| compound | symmetry | case | functional | average nearest-neighbour interatomic distance [angstrom] | extent of the slab's atomic coordinates along the surface normal [angstrom] | shortest interatomic contact [angstrom] |
|---|---|---|---|---|---|---|
| NiAl4 | R-3m | (10-11) surface, 7.3 Å film | DFT (PBE) | 2.508 | 6.492 | 2.391 |
| Ga₃AlAs₄ | Cm | (010) slab, 8.1 Å film | DFT (PBE) | 2.462 | 6.556 | 2.434 |